Simulation summary

| compound | system | functional | Si–O separation at the saddle point for the bond that forms [angstrom] | N–Si separation at the saddle point for the bond that forms [angstrom] | dTS(Si–N) of the bond cleaved in the reaction [angstrom] | dTS(O–Si) of the bond cleaved in the reaction [angstrom] | TS imaginary frequency (lower bound) [cm⁻¹] |
|---|---|---|---|---|---|---|---|
| α-cristobalite SiO2(101) with 4.9 Si-H per nm² | reaction SiMe3(NMe2) → SiMe3* + NMe2* (opening one of the surface's Si-O bonds; SiMe3(NMe2) = (dimethylamino)trimethylsilane), 1.63 nm² cell | r2SCAN+rVV10 | 1.85 | 1.80 | 2.13 | 2.20 | 121 |